First-principles data

Mg$_{3}$N$_{2}$ in Pbcn was studied in r2SCAN meta-GGA, where its theoretical band gap equals 2.08 eV. Measurements on Mg3N2 (anti-bixbyite, Ia-3) find a band gap of 2.8 eV.
Within r²SCAN+rVV10, As$_{4}$CdGa$_{2}$Sn in I$\bar{4}$ (temperature: 300) is found to have a lattice thermal conductivity along c at 300 K by the Boltzmann equation in r2SCAN of 10.92 W/(m K).
Bi$_{2}$Sn$_{2}$Sr in R$\bar{3}$m was studied in r²SCAN+rVV10, where its density equals 7.32 g/cm³, its energy above competing phases equals 56 meV/atom, its cohesive energy equals 3.17 eV/atom and its states at Fermi level equals 0.037 per eV per atom.
AuSbTe$_{4}$ in P$\bar{3}$m1 (wavelength: 633, thickness: 10) was studied in r²SCAN+D4, for the best-conducting or the mean polarisation (remark: above a zero of ε1 at 6.18 eV that is too damped to count), where its energy of the lowest plasmon for the best-conducting or the mean polarisation equals 16.69 eV.
Cd$_{3}$O$_{8}$Sb$_{2}$ in P$\bar{1}$ was studied in r2SCAN meta-GGA, where its net magnetic moment equals 0.00 μB per atom.
rutile SnO2 in P42/mnm was studied in r²SCAN+rVV10, where its formation energy equals -1.95 eV per atom. Measurements on it find a formation enthalpy of -138.8 kcal/mol (rutile).
Within AMSET without the carriers' screening of phonons (r²SCAN's bands fitted to HSE06's, with spin-orbit coupling), CuBTe2 in I-42d (temperature: 900, bands: hse06, carriers: electrons, doping: 19) is found to have a mobility of electrons at 900 K by AMSET of 199 cm²/(V s), a mobility of electrons at 900 K by AMSET along the second-best axis of 156 cm²/(V s), a share of polar phonons in the pure crystal's scattering of electrons at 900 K of 68 %, a rate at which polar phonons scatter electrons in the pure crystal at 900 K of 10.2 per ps, a mobility with 10¹⁹ electrons per cm³ at 900 K by AMSET of 89 cm²/(V s) and a conductivity with 10¹⁹ electrons per cm³ at 900 K by AMSET of 142 S/cm.
I$_{2}$SnSr$_{3}$ in C2/c was studied in strained cells' levels (r²SCAN, without spin-orbit coupling), where its electrons' deformation potential equals 2.8 eV.
KLiTe in P4/nmm was studied in HSE06 hybrid DFT, where its net magnetic moment equals 0.00 μB per atom.
Ta2W3Si10 in I4/mmm was studied in optB88-vdW, where its density equals 9.29 g/cm³, its energy above competing phases equals 28 meV/atom and its states at Fermi level equals 0.20 per eV per atom.
Within r2SCAN meta-GGA, O$_{5}$SbTa in P$\bar{1}$ is found to have a theoretical least direct gap of 3.45 eV.
Within r²SCAN+rVV10, GeO$_{8}$S$_{2}$ in C2/c is found to have a volume of 12.8 Å³ per atom.
Within r2SCAN meta-GGA, the (100) facet of BeCdP4Si2 in #82 is found to have a surface energy of 0.88 J/m².
ZnGaAlGeN4 in Pc was studied in HSE06 hybrid DFT, where its volume equals 11.1 Å³ per atom.
a (311)-oriented AuRb surface in Fm$\bar{3}$m was studied in r2SCAN meta-GGA, where its surface energy equals 0.23 J/m².
CaO$_{4}$S in I4$_{1}$/amd was studied in r2SCAN meta-GGA, where its formation energy equals -2.38 eV per atom. When CaO4S (orthorhombic, Cmcm) is measured, the formation enthalpy is -2.4772 eV/atom (298 K).